Calculated properties

1. a-SiO2 (4.1 Si-CH3/nm²), surface Si atom (bonded to 3 O, and to F of the adsorbate; 1.5 Å below the adsorbate-free surface's top heavy atom) beside reacted atomic F (bonded to the surface, from which CH3 came loose), coverage 0.69 per nm²: r²SCAN on r²SCAN+rVV10 geometries (remark: one small patch, and a learned potential made the glass; other products may be lower) Bader effective charge of silicon in the ground state 3.23 e, final-state Bader charge of Si, including the core-hole charge 3.49 e
2. body-centered cubic W, Si–vacancy pair moving on the W sublattice, path: the lowest for long-range travel: RPBE (remark: the same calculation in PBEsol missed its lab check) pressure derivative of the migration barrier, dE_m/dP 0.3 Å^3, rate of change of the diffusion barrier with equibiaxial tensile strain in the (110) plane, lowest value over orientations -69 meV/%, rate of change of the diffusion barrier with equibiaxial tensile strain in the (110) plane, highest value over orientations 47 meV/%, lower limit over orientations of the slope of hopping barrier versus tensile strain, uniaxial loading along [100] -9 meV/%, max. dE_m/dε over orientations (uniaxial stress ∥ [100], tensile ε > 0) 1 meV/%
3. decomposition of surface-bound CCC to surface C2 and a C adatom on Si-terminated tetragonal WSi2(112): optB88-vdW//rev-vdW-DF2 (remark: the same calculation in rev-vdW-DF2 missed its lab check; the surface itself rearranges) ETS − EIS, with the adsorbed reactant as initial state 1.94 eV
4. beta-MoSi2 (No. 180), Se replacing Si (Se_{Si}): DD-RSH-CAM (remark: this method missed its lab check) lowest stable charge state q 0.00 e